Crystal & Symmetry & Case & Functional & Lowest optical phonon at the zone centre (negative if imaginary) [cm⁻¹] \\
\hline
In$_4$AlGaP$_2$As$_4$ & Cm & under biaxial strain of -0.75% in the (001) plane & HSE06 & 47.55 \\
NiAs-type AlAs & P63/mmc & -1.2% biaxial strain in the (0001) plane & LDA & 152.1 \\